Calculations on a copper atom occupying a chromium lattice site (CuCr) in CrInBF6 (P1) (1 out of 4) with r²SCAN yield an energy of substitution of 2.1 eV.

Calculations on Cr substituting for Si in beta-Y2Si2O7 (C2/m) (25% Cr) with TASK yield a computed largest energy gap near the Fermi level of 1.814 eV and a computed energy separation between the highest filled and lowest empty states of 1.814 eV.

Calculations on the (100) surface of Cu2GeSSe2 (Cmc21) (t_film = 17.3 Å) with vdW-DF2 (remark: doubtful: it includes the strain energy of another functional's geometry) yield a specific surface energy of 0.2 J/m2.

Calculations on a film with its surfaces parallel to the (10-10) planes of Nb3Ti3GeSi2 (thickness t ≈ 12 Å (ordered-cell indices), Pb substitution at the outermost Si sites) with HSE06 yield a DOS near E_F (about ±0.2 eV) of 0.409 states/eV per atom.